According to r2SCAN, SnHfSiGeO₇ (#1) has a volume of 13.1 Å³ per atom.